Calculated properties

According to r2SCAN+rVV10, monoclinic C<sub>3</sub>H<sub>15</sub>Cl<sub>3</sub>MnNO<sub>3</sub>P (space group #4) has an average Bader charge of N of -1.13 e, an average Bader charge of H of 0.31 e, an average Bader charge of Mn of 1.53 e, an average Bader charge of C of -0.66 e, an average Bader charge of P of 3.22 e and an average Bader charge of O of -1.35 e.
According to r2SCAN+rVV10, rhombohedral RaSr<sub>4</sub>Cl<sub>10</sub> (space group #166) has an average Bader charge of Ra of 1.65 e, an average Bader charge of Sr of 1.66 e and an average Bader charge of Cl of -0.83 e.
At the r2SCAN+rVV10 level, tetragonal ordered Mg<sub>0.2</sub>Cd<sub>0.8</sub>Se (space group #82) shows an average Bader charge of Mg of 1.65 e, an average Bader charge of Cd of 0.81 e and an average Bader charge of Se of -0.98 e.
According to r2SCAN, Ba2PtCu3Sb4 (space group P-4m2) has an average Bader charge of Ba of 1.28 e, an average Bader charge of Pt of -0.95 e, an average Bader charge of Cu of -0.10 e and an average Bader charge of Sb of -0.33 e.
At the r2SCAN level, hexagonal Sc<sub>4</sub>AlSnN<sub>2</sub> (space group #187) shows an average Bader charge of Sc of 1.59 e, an average Bader charge of Al of -1.21 e, an average Bader charge of Sn of -1.11 e and an average Bader charge of N of -2.01 e.
At the r2SCAN+rVV10 level, Na2Pb2InBr7 (space group Imm2) shows an average Bader charge of Na of 0.88 e, an average Bader charge of Pb of 1.19 e, an average Bader charge of In of 0.77 e and an average Bader charge of Br of -0.70 e.
According to r2SCAN, orthorhombic Al<sub>5</sub>O<sub>3</sub>N<sub>3</sub> (space group #25) has an average Bader charge of Al of 2.51 e, an average Bader charge of O of -1.72 e and an average Bader charge of N of -2.47 e.
According to r2SCAN, rhombohedral MgCo<sub>3</sub>Si<sub>7</sub> (space group #167) has an average Bader charge of Mg of 1.67 e, an average Bader charge of Co of -0.92 e and an average Bader charge of Si of 0.16 e.
According to r2SCAN, orthorhombic La<sub>3</sub>ZrN<sub>4</sub> (space group #65) has an average Bader charge of La of 1.69 e, an average Bader charge of Zr of 2.21 e and an average Bader charge of N of -1.82 e.
According to r2SCAN, Ag3AuZn6 (space group P21/m) has an average Bader charge of Ag of -0.28 e, an average Bader charge of Au of -0.68 e and an average Bader charge of Zn of 0.25 e.
At the r2SCAN+rVV10 level, C12H20O5 (space group C2) shows an average Bader charge of C of 0.30 e, an average Bader charge of H of 0.12 e and an average Bader charge of O of -1.19 e.
At the r2SCAN+U level, monoclinic MgTiV(PO<sub>4</sub>)<sub>3</sub> (space group #9) shows an average Bader charge of Mg of 1.80 e, an average Bader charge of Ti of 2.47 e, an average Bader charge of V of 2.08 e, an average Bader charge of P of 3.91 e and an average Bader charge of O of -1.51 e.